First-principles data

Task: estimate the rev-vdW-DF2 result for CH$_2$CHCHCH$_2$ on Mo(110).
Answer: d(C_ads–Mo_surf), shortest 2.19 angstrom, d(H_ads–Mo_surf), shortest 2.00 angstrom, maximum C-H bond length within the adsorbate 1.16 angstrom and longest C-C bond length in the adsorbate 1.49 angstrom